gas-phase dissociative electron attachment e⁻ + TaO(OMe) → TaO⁻ + OCH3 | ωB97M-V//ωB97X-D3(BJ) (remark: not checked against measurements; spin-contaminated) | minimum energy thermochemically required for the reaction at 0 K: 3.75 eV
electron-impact fragmentation of W(CO)4(NH3) gas into the anion W(CO)4⁻ and the cation NH3⁺ | PBE0-D3(BJ)//ωB97X-D3(BJ) (remark: not checked against measurements) | minimum energy thermochemically required for the reaction at 0 K: 9.53 eV